{"compound": "Sc₂Ru₁₂P₇", "space_group": "P-6, hexagonal", "system": "neutral Sc vacancy defect (Vac_Sc) (15-fold site), periodic cell with 42 atoms", "method": "hybrid DFT (HSE06)", "density of states N(E) averaged over approximately EF ± 0.4 eV [states/eV per atom]": 0.380}
{"compound": "Sr₂FeAlO₆", "space_group": "P4/mmm, tetragonal", "system": "Ge at the Al position (Ge_Al), on 1 of 4 sublattice sites", "method": "DFT-PBEsol", "remark": "doubtful", "density of states N(E) averaged over approximately EF ± 0.4 eV [states/eV per atom]": 0.265, "spin polarisation of the electronic states near the Fermi level [%]": -6.76, "total magnetization of the cell [Bohr magnetons]": 13.31}
{"compound": "Zr₅Te₆", "space_group": "P-3m1, trigonal", "method": "HISS", "density of states N(E) averaged over approximately EF ± 0.4 eV [states/eV per atom]": 0.395}
{"compound": "RhZnSb", "space_group": "F-43m", "system": "Bi substituting for Sb, 1 in 8", "method": "DFT (r2SCAN)", "density of states N(E) averaged over approximately EF ± 0.4 eV [states/eV per atom]": 0.520}
{"compound": "Ta₆S₁₁Br", "space_group": "P31m, trigonal", "system": "pair in the close arrangement", "method": "r2SCAN+D3(BJ)-ATM", "density of states N(E) averaged over approximately EF ± 0.4 eV [states/eV per atom]": 0.526}
{"compound": "In₅GaTe₄Se₂", "space_group": "P3m1, trigonal", "system": "neutral Te vacancy defect (Vac_Te) (site 4 of 4), periodic cell with 36 atoms", "method": "DFT-PBEsol", "density of states N(E) averaged over approximately EF ± 0.4 eV [states/eV per atom]": 0.375}
{"compound": "TiPt₂Al", "space_group": "P4/mmm, tetragonal", "system": "neutral Ti vacancy defect (Vac_Ti), periodic cell with 32 atoms", "method": "hybrid DFT (HSE06)", "density of states N(E) averaged over approximately EF ± 0.4 eV [states/eV per atom]": 0.478}
{"compound": "ordered Sn₀.₁₂₅Ge₀.₂₅Si₀.₆₂₅", "space_group": "P3m1, trigonal", "method": "BEEF-vdW", "density of states N(E) averaged over approximately EF ± 0.4 eV [states/eV per atom]": 0.116}
{"compound": "Y₂CrMoCSi₂", "space_group": "Cm, monoclinic", "method": "r2SCAN+rVV10", "density of states N(E) averaged over approximately EF ± 0.4 eV [states/eV per atom]": 0.373}
{"compound": "MgPt7Sb2P2", "space_group": "C2/m", "system": "Sn substituting for Sb, 1 in 8", "method": "hybrid DFT (HSE06)", "density of states N(E) averaged over approximately EF ± 0.4 eV [states/eV per atom]": 0.329}
{"compound": "AuSe₆Br₂", "space_group": "P-1, triclinic", "system": "I at the Br position (I_Br), on 1 of 6 sublattice sites", "method": "v2-sregTM", "remark": "doubtful: the average over energy may be far from the value at the Fermi level itself, and can even change the other way", "density of states N(E) averaged over approximately EF ± 0.4 eV [states/eV per atom]": 0.292}
{"compound": "2H-NbS2", "space_group": "P63/mmc", "system": "Ge substituting for Nb, 1 in 8", "method": "mBEEF", "remark": "doubtful: the cells may differ in a second way, such as a distortion that only some of them made, so their differences needn't come from the stated change", "density of states N(E) averaged over approximately EF ± 0.4 eV [states/eV per atom]": 0.547}